Formula  Symmetry  Case  Method  Remark  Result  measured
CaLaAuCu  F-43m  -  r2SCAN meta-GGA  -  density of states within about 0.2 eV of the Fermi level 0.677 states/eV per atom; mean Fermi velocity 4.859 10⁵ m/s; Drude plasma energy (mean over directions) 4.589 eV; resistivity times mean free path, ρλ (mean over directions) 12.69 10⁻¹⁶ Ω m²  -
Ir2Cu5  C2/m  -  PET-OMAD-S (machine-learned potential)  without LO-TO splitting  highest zone-center phonon 249 cm-1  -
Cs2SrF4  I4/mmm  -  PET-OMAD-S+D3(BJ) (machine-learned potential)  -  lowest optical phonon at the zone centre (negative if imaginary) 17.55 cm⁻¹  -
aluminum monophosphide  P4_2/mnm  uniaxial strain ∥ [001]: +1.5%  HSE06 hybrid DFT  -  calculated band gap 2.33 eV  unstrained AlP (zincblende, F-43m): band gap 2.45 eV (298 K, indirect)
ZrGaAl2  I4/mmm  at 20 GPa  r2SCAN meta-GGA  -  lowest optical phonon at the zone centre (negative if imaginary) 97.89 cm⁻¹  -
β-magnesium silver antimonide  -  -  r2SCAN meta-GGA  -  lattice constant a 4.396 Å; lattice constant c 6.889 Å; density 6.334 g/cm³; mean distance to the nearest neighbour 2.890 Å; shortest distance from Ag to its first shell of neighbours 2.918 Å; longest distance from Ag to its first shell of neighbours 3.109 Å  -
RbAlSi  P-6m2  -  WC  -  elastic Debye temperature 311.7 K  -
Mg4SbPN6  Cm  -  DFT (PBEsol)  -  bulk modulus 135 GPa  -
V3Ag  Cmmm  -  PET-OMAD-S (machine-learned potential)  -  volume 13.9 Å³/atom  -
La2SSeH2  P-3m1  -  DFT (PBEsol)  -  electron effective mass 0.37 m_e  -
HgZn2SeTe2  Imm2  -  PBEsol+D3(BJ)  -  electron effective mass 0.03 m_e  -
ordered Cd0.4Zn0.6O  Imm2  -  r2SCAN meta-GGA  -  lattice constant a 3.326 Å; lattice constant b 16.77 Å; lattice constant c 4.803 Å; density 6.212 g/cm³; mean distance to the nearest neighbour 2.014 Å  -
Zr2WAu  Fm-3m  -  HSE12s  -  density of states within about 0.2 eV of the Fermi level 0.786 states/eV per atom; mean Fermi velocity 3.745 10⁵ m/s; shear modulus (Hill average) 58.52 GPa; Young's modulus (Hill average) 156.9 GPa; elastic constant C11 227.8 GPa; elastic constant C12 132.0 GPa  -
MgIn2ZnF6  Fm-3m  -  GW (G0W0 from r²SCAN)  -  calculated smallest direct gap 4.886 eV  -
MgGaAlSe2Te2  P1  -  DSH  -  calculated band gap 2.99 eV  -
Ge3C  R-3m  +2.4% biaxial strain in the (0001) plane  r2SCAN meta-GGA  without LO-TO splitting  highest zone-center phonon 638 cm-1  -
TlSbTeO6  P312  -  MACE-MPA-0 (machine-learned potential)  -  bulk modulus 54 GPa  -
NiLiZn5  P4/mmm  -  MACE-MPA-0 (machine-learned potential)  -  bulk modulus 74 GPa  -
ordered Mg0.5Cd0.5Te  P-4m2  biaxially strained by +1.5% in the (001) plane  r²SCAN+D3(BJ)  -  energy relative to the unstrained cell 1.670 meV/atom; mean in-plane stress, positive in tension 0.548 GPa  -
In4P2AsSb  P3m1  biaxially strained by -1% in the (0001) plane  DFT (PBEsol)  without LO-TO splitting  highest zone-center phonon 314 cm-1  -
1T-platinum disulphide  P-3m1  sheared by +2.25% between the [1-100] and [0001] axes  HSE06+D3  -  calculated band gap 1.30 eV  unstrained PtS2 (P-3m1): band gap 0.95 eV (layer-type structure)
CdPb3SSeTe2  Cm  -  DFT (PBEsol)  -  hole mass (harmonic mean over directions) 0.105 m_e; shear modulus (Hill average) 19.25 GPa; Young's modulus (Hill average) 48.30 GPa; Poisson's ratio (Hill average) 0.254; longitudinal speed of sound in a polycrystal 2.782 km/s  -
Ga5AlP4Sb2  Pmm2  biaxially strained by +1.5% in the (001) plane  r2SCAN meta-GGA  -  volume 23.3 Å³/atom  -
Zr2SbS  R3m  -  DFT (PBEsol)  -  elastic Debye temperature 373.9 K  -
Li2BaHfO4  I-42m  -  r2SCAN meta-GGA  -  formation energy -2.88 eV/atom  -
Ba2Lu2O5  P4/mmm  biaxially strained by +3% in the (001) plane  DFT (PBEsol)  -  energy relative to the unstrained cell 21.87 meV/atom; mean in-plane stress, positive in tension 6.800 GPa  -
Be2SnGeAs4  I-4  biaxially strained by +1% in the (001) plane  WC  -  calculated band gap 0.59 eV  -
Ag3TeO4F  P-43m  -  SevenNet-0 (machine-learned potential)  -  volume 16.7 Å³/atom  -
Al6GaP4As3  R3m  -  r²SCAN+D3(BJ)-ATM  -  electron effective mass 0.34 m_e  -
LaPdSn  P6_3/mmc  -  PBEsol+SOC  -  calculated band gap 0.00 eV  -
Pd3In  Pm-3m  uniaxial strain ∥ [001]: +2%, transverse dimensions constant  HSE06 hybrid DFT  without LO-TO splitting  highest zone-center phonon 185 cm-1  -
Mg2SrS3  P-3m1  -  MS0  -  electron effective mass 0.49 m_e  -